| Compound | System | Functional | Remark | Result |
|---|---|---|---|---|
| amorphous HfO2 surface with an OH density of 6.7 nm⁻² | reaction HfCp2Cl2 → HfC10H10Cl* + Cl* (HfCp2Cl2 = dichlorobis(cyclopentadienyl)hafnium), 1.19 nm² slab cell, gas phase at 10 Pa | transition-state theory on r²SCAN+rVV10 | this method missed its lab check on sticking probabilities; one patch of a glass that a learned potential made; the saddle covers only part of the step; with estimated vibrations | log10 of the pre-exponential factor for the reaction from the adsorbed state in s⁻¹ at 250 °C 11.7; log10 of the rate constant from the adsorbed state in s⁻¹ at 250 °C 1.0 |
| glassy HfSiO4 | one Ne atom, diffusion bottleneck of a single cell, in an Hf4Si2O6 ring, centered 1.99 Å from the closest atom of the guest-free glass, closest contact d(Ne–O) = 2.41 Å | transition-state theory on r²SCAN+rVV10 | not checked against measurements; a learned potential made the glass; uncertain by an order of magnitude or more; a real film may be far more permeable | base-10 logarithm of the gas permeability of that cell in mol/(m·s·Pa) at 25 °C in the dilute limit -21.3; base-10 logarithm of the gas permeability of that cell in mol/(m·s·Pa) at 200 °C in the dilute limit -18.6; base-10 logarithm of the gas permeability of that cell in mol/(m·s·Pa) at 400 °C in the dilute limit -17.1; base-10 logarithm of the gas permeability of that cell in mol/(m·s·Pa) at 900 °C in the dilute limit -15.6 |
| reaction Ir(EtCp)(chd)* → Ir(cyclo[C(CHCH3)CHCHCHCH])(chd)* + H* on Ir(211) | chd: 1,3-cyclohexadiene | r²SCAN+rVV10//rev-vdW-DF2 | the same calculation in rev-vdW-DF2 missed its lab check; the saddle is mainly another motion than the bond's breaking | activation energy (E_a) relative to the adsorbed reactant state 0.26 eV; apparent activation barrier, referenced to the gas-phase reactant -5.43 eV |
| 4H-SiC | tungsten on the silicon site (W_Si), lowest-energy configuration for each charge state | HSE06 hybrid DFT | not checked against measurements | lowest principal value of the force dipole tensor at defect charge q = +1, Fermi level at the top of the valence band (positive when it dilates the crystal) 2.8 eV; second-largest principal value of the elastic dipole tensor P_ij at q = +1 with the Fermi level at the valence band edge (positive sign for expansion) 10.9 eV; largest eigenvalue of the defect force-dipole tensor at charge +1, with the Fermi level at the valence band edge (positive when the defect expands the lattice) 14.1 eV |